DFT results

RPBE run on Ti on the Co site at the Σ11 (113)[1-10] symmetric tilt grain boundary in fluorite CoSi2, one solute atom per 0.94 nm² (remark: not checked against measurements; the solute relaxes over 1 Å off that site) finished: energy change on moving the solute from a substitutional site in bulk CoSi2 to the most stable segregation site = -1.22 eV